Q: What does r2SCAN+rVV10 give for a sheet of V2ClF2Br3?
A: The largest local spin magnetic moment μ_spin is 1.558 μB.

Q: What does LDA give for GeFe2O4 [I41/amd]?
A: The cell parameter a is 5.840 Å and the c-axis lattice parameter is 8.262 Å.